Al8 As7 Sb1 (F-43m), Sc-for-Al substitution, ordered alloy, 16e site, 4 As neighbours at a mean 2.48 Å by DFT-r2SCAN → d_min(Sc–As), q = 0 2.62 angstrom, Sc off-site displacement, q = 0 0.04 angstrom